Calculated properties

Q: What does rev-vdW-DF2 give for Lu$_2$Se$_2$S (Immm, orthorhombic)?
A: The crystallographic density D$_x$ is 7.03 g cm⁻³ and the signed distance to the hull of all other phases (positive above) is 29 meV/atom.

Experimentally, Er2MgS4 (MnY2S4 type, Cmc21) has a density of 5.47 g/cm³ (X-ray).
Task: estimate the r2SCAN+rVV10 result for Er2MgS4 (Fd-3m).
Answer: crystallographic density D$_x$ 4.86 g cm⁻³ and signed distance to the hull of all other phases (positive above) 11 meV/atom

Task: estimate the r2SCAN meta-GGA result for Sr2Ag6In (Cmcm).
Answer: crystallographic density D$_x$ 7.66 g cm⁻³, signed distance to the hull of all other phases (positive above) 40 meV/atom, crystal binding energy relative to isolated atoms 2.81 eV per atom and total density of states (TDOS) at E$_F$ 0.36 per eV per atom

Task: estimate the r2SCANh result for Cu8In7CrSe8S8 (C2).
Answer: crystallographic density D$_x$ 5.21 g cm⁻³ and signed distance to the hull of all other phases (positive above) 42 meV/atom

Task: estimate the r2SCAN+rVV10 result for NpAsTe (P2$_1$/m, monoclinic).
Answer: crystallographic density D$_x$ 9.34 g cm⁻³, signed distance to the hull of all other phases (positive above) -65 meV/atom, crystal binding energy relative to isolated atoms 4.63 eV per atom and total density of states (TDOS) at E$_F$ 0.26 per eV per atom

When ZrN (Fm-3m) is measured, the density is 7290 kg/m³, or 7.29 g/cm³ (theoretical pore-free density) and the cohesive energy is 7.51 eV per atom (cubic, atomization energy from thermochemical data at 298 K).
Q: What does r2SCAN meta-GGA give for cubic zirconium(III) nitride?
A: The crystallographic density D$_x$ is 7.25 g cm⁻³, the crystal binding energy relative to isolated atoms is 7.18 eV per atom and the total density of states (TDOS) at E$_F$ is 0.325 per eV per atom.

Task: estimate the r2SCAN+rVV10 result for MgBeSn$_2$As$_4$ (I$\bar{4}$, tetragonal).
Answer: crystallographic density D$_x$ 4.82 g cm⁻³, signed distance to the hull of all other phases (positive above) 23 meV/atom and crystal binding energy relative to isolated atoms 3.41 eV per atom

Measurements on Ta3Ge (Fe3P type, I-4) find a density of 14.83 g/cm³ (X-ray density, X-ray powder diffraction).
Q: What does DFT (PBEsol) give for Ta$_3$Ge (P4$_2$/n, tetragonal)?
A: The crystallographic density D$_x$ is 15.06 g cm⁻³, the signed distance to the hull of all other phases (positive above) is -31 meV/atom and the total density of states (TDOS) at E$_F$ is 0.54 per eV per atom.